With optB88-vdW//rev-vdW-DF2, we obtain for the reaction SiFI2* → SiFI* + I* on Ni/Si-terminated NiSi(010) (axes b < a < c) (remark: the same calculation in rev-vdW-DF2 missed its lab check) a transition-state energy relative to the adsorbed reactant of 0.08 eV.
With optB88-vdW//rev-vdW-DF2, we obtain for the ring-opening step cyclo[CCHCHCHCH]* → CHCHCHCCH* on the Al-terminated NiAl(100) surface (remark: the same calculation in rev-vdW-DF2 missed its lab check) a transition-state energy relative to the adsorbed reactant of 1.41 eV.
With RPBE//rev-vdW-DF2, we obtain for the elementary step Hf(HBr)(NH₂)Br₂* → Hf(NH₂)Br₂* + HBr* on HfN(100) with mixed Hf/N termination (remark: a structure isn't fully relaxed; a bond is so stretched that an adsorbate may be little more than its pieces; freeing the products takes more than this barrier; the barrier may be far too high, as the path may not begin at the reactant's lowest pose; only an estimate, as no saddle converged; a reactant or product has no intact minimum) a transition-state energy relative to the adsorbed reactant of 0.26 eV.
Calculations on the reaction SiCl4* → SiCl3* + Cl* on Si-terminated Mo3Si(110) precovered with 8.9 O per nm² (1.35 nm² cell) with RPBE//rev-vdW-DF2 (remark: the layer has a lower arrangement that the search missed; the layer rearranges into a higher form than its reference, and a lower one may exist; the reactant is unbound in this method, so this means little) yield a transition-state energy relative to the adsorbed reactant of 1.67 eV.
With rev-vdW-DF2, we obtain for C₂H₄* → 2 CH₂* on Ir(100) (remark: this method missed its lab check) a transition-state energy relative to the adsorbed reactant of 1.13 eV and a TS energy vs. gas-phase reactant of -0.55 eV.
With r²SCAN+rVV10//rev-vdW-DF2, we obtain for the reaction Zr(CH2)(CH3)Cp2* → Zr(CH3)Cp2* + CH2* on Si-terminated ZrSi2(021) (axes c < a < b) (remark: the same calculation in rev-vdW-DF2 missed its lab check) a transition-state energy relative to the adsorbed reactant of 0.46 eV.
With optB88-vdW//rev-vdW-DF2, we obtain for the reaction RhCl(CO)2* → RhCl(CO)* + CO* on Rh(100) (remark: the same calculation in rev-vdW-DF2 missed its lab check; it probably has a faster way to split) a transition-state energy relative to the adsorbed reactant of 0.04 eV and a TS energy vs. gas-phase reactant of -3.94 eV.
With optB88-vdW//rev-vdW-DF2, we obtain for the dissociation of adsorbed BH₃ into adsorbed BH₂ and H on Cl-precovered Mo(321) (7.2 Cl atoms per nm²) (in-plane cell area 1.11 nm²) (remark: the same calculation in rev-vdW-DF2 missed its lab check on clean surfaces' barriers; the layer rearranges into a higher form than its reference, and a lower one may exist; the top lies below the separated reactants or products) a transition-state energy relative to the adsorbed reactant of -0.01 eV, an activation barrier for the back reaction starting from separately adsorbed products of 0.45 eV and a ΔΔE_TS (covered − clean, each vs. gas phase) of 0.54 eV.
Calculations on the reaction Ru(tmm)(CO)3* → Ru(CH2C(CH)CH2)(CO)3* + H* on Al-terminated RuAl(100) precovered with 16.1 H per nm² (1.61 nm² cell, tmm: trimethylenemethane) with RPBE//rev-vdW-DF2 yield a transition-state energy relative to the adsorbed reactant of 1.24 eV and a ΔΔE_TS (covered − clean, each vs. gas phase) of -0.30 eV.
With RPBE//rev-vdW-DF2, we obtain for the reaction RuF5* → RuF4* + F* on Ru/Si-terminated CsCl-type RuSi(110) precovered with 6.2 Cl per nm² (0.97 nm² cell) (remark: the surface itself rearranges; an adsorbed state may be short-lived; the saddle has no imaginary mode on a rigid slab; the search may have missed a lower arrangement of the layer) a transition-state energy relative to the adsorbed reactant of 0.01 eV.
Calculations on the reaction Cu(CF3C(O)CC(CF3)O)(vtms)* → Cu(vtms)* + CF3C(O)CC(CF3)O* on Al/Cu-terminated η2-CuAl(001) (axes b < c < a) (vtms: vinyltrimethylsilane, SiC5H12) with r²SCAN+rVV10//rev-vdW-DF2 (remark: the same calculation in rev-vdW-DF2 missed its lab check) yield a transition-state energy relative to the adsorbed reactant of 0.13 eV.
Calculations on the reaction MoH2Cp2* → MoH2(Cp)* + (Cp)* on Si-terminated tetragonal MoSi2(112) precovered with 3.6 N(CH3)2 per nm² (in-plane cell area 1.65 nm²) with RPBE//rev-vdW-DF2 (remark: a lower path may have been missed; DFT didn't follow the whole path; the reactant is unbound in this method, so this means little) yield a transition-state energy relative to the adsorbed reactant of 1.77 eV.
Calculations on the reaction AlH3(N(CH3)3)* → AlH2(N(CH3)3)* + H* on Al/Sc-terminated Al3Sc(111) precovered with 2.5 Me-amd per nm² (2.03 nm² cell, Me-amd: N,N'-dimethylacetamidinate) with optB88-vdW//rev-vdW-DF2 (remark: the same calculation in rev-vdW-DF2 missed its lab check on clean surfaces' barriers; the layer rearranges into a higher form than its reference, and a lower one may exist; it may split as it lands) yield a transition-state energy relative to the adsorbed reactant of 0.11 eV.
Calculations on the surface reaction SiCl₂F(a) → SiCl₂(a) + F(a) on the Si termination of HfSi(210) (unit cell axes b < c < a) with r²SCAN+rVV10//rev-vdW-DF2 (remark: the same calculation in rev-vdW-DF2 missed its lab check) yield a transition-state energy relative to the adsorbed reactant of 0.66 eV.
Calculations on the reaction Ru(C2H5)Cp(CO)2* → Ru(C2H5)(CO)2* + (Cp)* on Ru(0001) precovered with 5.0 O per nm² (in-plane cell area 1.59 nm²) with rev-vdW-DF2 (remark: this method missed its lab check on clean surfaces' barriers; the barrier may be too high, as the path starts above the reactants' lowest state; DFT didn't follow the whole path) yield a transition-state energy relative to the adsorbed reactant of 1.06 eV and a TS energy vs. gas-phase reactant of -1.20 eV.
With r²SCAN+rVV10//rev-vdW-DF2, we obtain for the reaction AlH3(N(CH3)3)* → AlH2(N(CH3)3)* + H* on Al/Rh-terminated RhAl(110) precovered with 3.0 PF3 per nm² (in-plane cell area 1.01 nm²) (remark: the same calculation in rev-vdW-DF2 missed its lab check on clean surfaces' barriers) a transition-state energy relative to the adsorbed reactant of 0.05 eV, a TS energy vs. gas-phase reactant of -3.43 eV and a ΔΔE_TS (covered − clean, each vs. gas phase) of 0.12 eV.